{"compound": "N-substituted o-ZrO2 (Pca2₁, polar) with N on 3.12% of anion sites and compensating vacancies on 1.56% of O sites", "system": "clamped to the polar phase's (001) plane at 0% biaxial strain, in its own lowest orientation, Zr32O61N2 cell", "method": "r²SCAN+rVV10", "remark": "not checked against measurements", "shortest edge of the pseudocubic cell [Å]": 5.064, "middle edge of the pseudocubic cell [Å]": 5.102, "longest edge of the pseudocubic cell [Å]": 5.266}
{"compound": "antipolar Pbca phase of HfO2 with La and P substituted on 3.12% and 3.12% of the cation sites, respectively", "system": "stress-free, one quasi-random Hf30LaPO64 cell", "method": "r²SCAN+rVV10", "remark": "not checked against measurements", "shortest edge of the pseudocubic cell [Å]": 5.009, "middle edge of the pseudocubic cell [Å]": 5.087, "longest edge of the pseudocubic cell [Å]": 5.248}
{"compound": "t-phase HfO2 (P42/nmc) with 6.25% Mg (cation-site basis) and 3.12% compensating O vacancies (O-site basis)", "system": "clamped to the polar phase's (111) plane at -2% biaxial strain, in its own lowest orientation, one quasi-random Hf30Mg2O62 cell", "method": "LDA", "remark": "not checked against measurements; the tetragonal cell is distorted, and is tetragonal only on average", "shortest edge of the pseudocubic cell [Å]": 5.015, "middle edge of the pseudocubic cell [Å]": 5.028, "longest edge of the pseudocubic cell [Å]": 5.142}
{"compound": "(Ga, V)-codoped t-ZrO2 (P42/nmc) with dopants on 9.38% and 9.38% of cation sites, respectively", "system": "stress-free, one quasi-random Zr26Ga3V3O64 cell", "method": "GGA-PBEsol", "remark": "not checked against measurements; the tetragonal cell is distorted, and is tetragonal only on average", "shortest edge of the pseudocubic cell [Å]": 5.033, "middle edge of the pseudocubic cell [Å]": 5.048, "longest edge of the pseudocubic cell [Å]": 5.257}
{"compound": "antipolar Pbca-ZrO2 with 6.25% of the host cations replaced by gallium and 1.56% of the oxygen sites left vacant to compensate", "system": "clamped to the polar phase's (111) plane at -3% biaxial strain, in its own lowest orientation, one quasi-random Zr30Ga2O63 cell", "method": "r²SCAN", "remark": "not checked against measurements", "shortest edge of the pseudocubic cell [Å]": 4.981, "middle edge of the pseudocubic cell [Å]": 5.058, "longest edge of the pseudocubic cell [Å]": 5.208}
{"compound": "antipolar Pbca-HfO2 with 6.25% of the host cations replaced by yttrium and 1.56% of the oxygen sites left vacant to compensate", "system": "clamped to the polar phase's (111) plane at +1% biaxial strain, in its own lowest orientation, one quasi-random Hf30Y2O63 cell", "method": "GGA-PBEsol", "remark": "not checked against measurements", "shortest edge of the pseudocubic cell [Å]": 5.061, "middle edge of the pseudocubic cell [Å]": 5.086, "longest edge of the pseudocubic cell [Å]": 5.243}
{"compound": "gadolinium-doped HfO2 in the polar Pca2_1 phase, Gd on 6.25% of cation sites with compensating V_O on 1.56% of O sites", "system": "clamped to the polar phase's (111) plane at -3% biaxial strain, in its own lowest orientation, one quasi-random Hf30Gd2O63 cell", "method": "r²SCAN+rVV10", "remark": "not checked against measurements", "shortest edge of the pseudocubic cell [Å]": 5.009, "middle edge of the pseudocubic cell [Å]": 5.046, "longest edge of the pseudocubic cell [Å]": 5.182}
{"compound": "tetragonal (P42/nmc) Hf0.25Zr0.75O2 with Mg on 3.12% of the cation sites and compensating vacancies on 1.56% of the O sites", "system": "stress-free, one quasi-random Zr24Hf7MgO63 cell", "method": "GGA-PBEsol", "remark": "not checked against measurements", "shortest edge of the pseudocubic cell [Å]": 5.063, "middle edge of the pseudocubic cell [Å]": 5.063, "longest edge of the pseudocubic cell [Å]": 5.161}